Compound & System & Theory & Remark & Result \\
\hline
amorphous Si3N4 with 4.3 NH2 and 4.3 NH per nm² & hexamethyldisilazane adsorbed, 1.16 nm² cell & transition-state theory on optB88-vdW//r²SCAN+rVV10 & not checked against measurements; one patch of a glass that a learned potential made; the slab has a lower form & Arrhenius activation energy of molecular desorption (250 °C) 0.89 eV; log10 of the rate constant of molecular desorption in s⁻¹ (150 °C) 7.6; log10 of the rate constant of molecular desorption in s⁻¹ (250 °C) 9.7; log10 of the rate constant of molecular desorption in s⁻¹ (350 °C) 11.0; log10 of the rate constant of molecular desorption in s⁻¹ (450 °C) 12.0 \\
bare (110) face of tungsten & MoO2Cl2 adsorbed on a full inhibitor layer of bis(dimethylamino)dimethylsilane (bound by SiMe2(NMe2)2 → SiC4H12N* + C2H6N*; 1.3 per nm²), less one molecule per cell,, 1.48 nm² cell & transition-state theory on r²SCAN+rVV10 & not checked against measurements; with estimated vibrations & Arrhenius activation energy of molecular desorption (400 °C) 4.41 eV; log10 of the prefactor of molecular desorption in s⁻¹ (400 °C) 18.0; log10 of the rate constant of molecular desorption in s⁻¹ (250 °C) -24.6; log10 of the rate constant of molecular desorption in s⁻¹ (400 °C) -15.0; log10 of the rate constant of molecular desorption in s⁻¹ (550 °C) -9.0 \\